We ran HISS on H_i near the HfO2/GaN(0001) interface (1.0 Å into the amorphous HfO2 from interface 1, the Ga face, (0001), of GaN against HfO2, bonded to 1 O at charge +1, bonded to 2 Hf at charge -1) (remark: one site in one model; a metastable level in HSE06; the H stays a proton, with its electrons on the stack's own atoms; not converged with the cell's size; the same calculation in HSE06 missed its lab check) and found that its 0/-1 trap level above the GaN valence band edge is 1.63 eV.
When the F-decorated V_N near the interface between Si3N4 and the polar GaN surfaces (1.4 Å into the GaN from interface 1, the Ga face, (0001), of GaN against Si3N4) is calculated with DFT (r2SCAN) (remark: one site in one model; a metastable level in HSE06; the same calculation in HSE06 missed its lab check), the +2/+1 trap level above the GaN valence band edge is 2.33 eV and the +1/0 trap level above the GaN valence band edge is 1.74 eV.
We ran hybrid DFT (HSE06) on a near-interface N vacancy complexed with 2 H atoms for SiO2 on the polar faces of GaN (1.3 Å into the GaN from interface 1, the Ga face, (0001), of GaN against SiO2) (remark: one site in one model; one charge is only metastable; the defect moves or rebonds away from this site; includes a wider rearrangement of the stack; its depth differs with its charge; this method missed its lab check) and found that its +1/0 trap level above the GaN valence band edge is 4.09 eV.
We ran TASK on an O vacancy with added NH near the interface of Al2O3 on GaN(0001) (0.8 Å into the amorphous Al2O3 from interface 1, the Ga face, (0001), of GaN against Al2O3) (remark: one site in one model; one charge is only metastable; the glass itself may hold the carrier; the same calculation in HSE06 missed its lab check) and found that its +1/0 trap level above the GaN valence band edge is -0.80 eV.